[PBEsol on HSE06 geometries] beta-Ga2O3, Ti-Al pair (Ti_Ga–Al_Ga), charge 0, spin 1/2, on the Ga site with 6 O at a mean 2.00 Å and the Ga site with 6 O at a mean 2.00 Å, about C1 symmetry, nucleus: Ga with 4 O at 1.83 to 1.87 Å, 3.29 Å from the atom with the most spin (remark: the sign means little, as η is near 1): quadrupole coupling eQVzz/h of ⁶⁹Ga = 14.8 MHz
[PBEsol on HSE06 geometries] wurtzite GaN (P63mc), interstitial Ru, charge +1, spin 1/2, about Cs symmetry, nucleus: Ga with 4 N at 1.83 to 2.08 Å and 1 Ru at 2.28 Å, 2.28 Å from the atom with the most spin (remark: this charge is never the stable one): quadrupole coupling eQVzz/h of ⁶⁹Ga = -69.4 MHz, net spin on the atom (in its Voronoi cell) = -0.002 electrons